DFT results

When Sn2In3IrSc3 in P-62m, no. 189 is calculated with r²SCAN, the worst-axis ρ0λ is 35.8 ×10⁻¹⁶ Ω m². When Ti3Nb2 in I4/mmm is calculated with r²SCAN, the worst-axis ρ0λ is 16.7 ×10⁻¹⁶ Ω m². We ran r²SCAN on CuAgOTe in P4/nmm, no. 129 and found that its worst-axis ρ0λ is 97.6 ×10⁻¹⁶ Ω m². When Pd4Ca3Si2 in C2/m, no. 12 is calculated with r²SCAN, the worst-axis ρ0λ is 80.2 ×10⁻¹⁶ Ω m². We ran r²SCAN on Sc12C5N in C2/m, no. 12 and found that its worst-axis ρ0λ is 232 ×10⁻¹⁶ Ω m² and its transport spin polarization Pt is -12 %. When Sn3Ti5 in P63/mcm, no. 193 is calculated with r²SCAN, the worst-axis ρ0λ is 33.9 ×10⁻¹⁶ Ω m². We ran r²SCAN on SrRu4Sn6 in I-42m and found that its worst-axis ρ0λ is 96.7 ×10⁻¹⁶ Ω m². When InSc2Se4 in Cmcm, no. 63 is calculated with r²SCAN, the worst-axis ρ0λ is 179 ×10⁻¹⁶ Ω m².